Calculated properties

Formula & Theory & Equilibrium interfacial distance d$_{0}$ [Å] \\
\hline
Ru(0001) on BaF$_{2}$(110) & r2SCAN+rVV10 & 2.18 \\
CuAu(101) on Li$_{3}$PO$_{4}$(110) & r2SCAN+rVV10 & 2.30 \\
Cu(001) on SrO-terminated SrTiO$_{3}$(001) & r2SCAN+rVV10 & 2.37 \\
Rh(001) on SnO2-ended BaSnO3(001) (cubic perovskite structure) & r2SCAN+rVV10 & 2.07 \\
Al(001) on NiSi$_{2}$(110) & r2SCAN+rVV10 & 2.09 \\
Ru(0001) on corundum-type Al$_{2}$O$_{3}$(0001) & r2SCAN+rVV10 & 2.27 \\
Cu(111) on SnO$_{2}$(110) & r2SCAN+rVV10 & 1.53 \\
Tl(0001) on BAs(110) & r2SCAN+rVV10 & 2.44 \\
Ir(001) on Nb$_{2}$O$_{5}$(100) & r2SCAN+rVV10 & 1.59 \\
CuPd(110) on HfO2(001) (baddeleyite structure) & r2SCAN+rVV10 & 1.68 \\
Pt(001) on CaWO$_{4}$(001) & r2SCAN+rVV10 & 1.89 \\
Rh(001) on Ta$_{3}$N$_{5}$(110) & r2SCAN+rVV10 & 1.60 \\
Ni(111) on PtCoO$_{2}$(11−20) & r2SCAN+rVV10 & 1.87 \\
Pt(001) on TiO2-ended BaTiO3(001) (cubic perovskite structure) & r2SCAN+rVV10 & 2.10 \\
Ni(111) on corundum-type In$_{2}$O$_{3}$(01−12) & r2SCAN+rVV10 & 1.32 \\
Pd(001) on ReB$_{2}$(10−10) & r2SCAN+rVV10 & 1.88 \\